In2Al4N5Sb (P3m1)
functional: rev-vdW-DF2
mean atomic volume: 14.5 Å^3/atom

Au$_2$Ba (P6/mmm)
functional: PBEsol
wavenumber of the lowest-lying optical phonon at the Brillouin zone centre (negative if imaginary): 50.09 1/cm

Co$_2$Pd$_4$Si$_3$ (Amm2), spins alternating (010) planes
functional: r2SCAN
remark: doubtful: it includes the strain energy of another functional's geometry
E − E(FM start): 61.20 meV per Co atom

Sn$_5$RhFe$_2$Er$_2$ (Ibam)
functional: PBE
cell length a: 10.20 Å
b-axis length: 13.21 Å
lattice parameter c: 6.185 Å